crystal & symmetry & system & functional & max. displacement of host atoms [Å] \\
\hline
cubic intermetallic Ta$_3$W$_5$ & Im$\bar{3}$m & neutral interstitial N atom (N$_{i}$), 32 atoms per supercell & DFT (r2SCAN) & 0.304 \\
triclinic AuSe$_6$Br$_2$ & P$\bar{1}$ & neutral Au self-interstitial (Au$_{i}$), 27 atoms per supercell & r²SCAN+D3(BJ) & 0.488 \\
rhombohedral Cs$_3$RhF$_6$ (cesium rhodium fluoride) & R$\bar{3}$ & neutral Rh self-interstitial (Rh$_{i}$), 30 atoms per supercell & DFT (r2SCAN) & 0.595 \\
trigonal RaFeTeO$_6$ & P312 & neutral Fe self-interstitial (Fe$_{i}$), 27 atoms per supercell & DFT (r2SCAN) & 0.326 \\